Compound	Space group	System	Theory	Remark	Result
NiSi	Pnma	free-standing 1.11 nm thick (001) film, 16 atomic layers, both faces Si-terminated and cut 0.59 Å above the next Ni layer, with 5.9 H atoms/nm² adsorbed in an ordered layer on the top face	RPBE on rescaled r²SCAN geometries	-	density of states at the Fermi level (per atom of the conductor) 0.422 states/(eV atom)
Cr3Si	Pm-3n	Si randomly substituted for Cr, 6.2 per 100 lattice sites, or 8% of the Cr sites, begun with parallel moments	r²SCAN on PBEsol geometries	this functional tends to overestimate metals' moments	density of states at the Fermi level 0.67 states/(eV atom)
Mo	Im-3m	F randomly substituted for Mo, 6.0 per 100 lattice sites	r²SCAN on PBEsol geometries	many defects may have changed form on relaxing	density of states at the Fermi level 0.58 states/(eV atom)
ScAl3	Pm-3m	P randomly substituted for Al, 12.0 per 100 lattice sites, or 16% of the Al sites	r²SCAN on PBEsol geometries	-	density of states at the Fermi level 0.37 states/(eV atom)
Mo3Si	Pm-3n	freestanding NW (wire axis ∥ [110], D = 0.87 nm), 28 atoms per repeat, as Mo21Si7	PBEsol on rescaled r²SCAN geometries	-	density of states at the Fermi level 0.425 states/(eV atom)
Cu	Fm-3m	randomly placed Pt atoms on Cu sites, 12.0 per 100 lattice sites	LDA on PBEsol geometries	-	density of states at the Fermi level 0.31 states/(eV atom)